{"compound": "bare C54-TiSi2(001)", "system": "reaction Hf(NMe2)4 → C8H23HfN4* + H* (by C-H scission; Hf(NMe2)4 = tetrakis(dimethylamido)hafnium) at a full inhibitor layer of acetylacetone (enol) (bound by Hacac → C5H7O2* + H*; 2.6 per nm²), 1.57 nm² cell", "method": "rev-vdW-DF2//r2SCAN+rVV10", "remark": "not checked against measurements; the slab has a lower form", "transition-state energy (relative to the separated reactants) [eV]": 1.20, "activation barrier (from the adsorbed state) [eV]": 1.70, "shift of the transition-state energy by the inhibitor (inhibited less uninhibited surface, each at its best site) [eV]": 3.45}
{"compound": "rhombohedral ZnInGaO4", "space_group": "#160", "system": "Li_Ga", "method": "r2SCAN", "distance from the Li atom to its nearest neighbour, O (charge -1) [Å]": 1.88, "displacement of the Li atom from the lattice site (charge -1) [Å]": 0.22, "distance from the Li atom to its nearest neighbour, O (charge -2) [Å]": 1.97, "displacement of the Li atom from the lattice site (charge -2) [Å]": 0.01}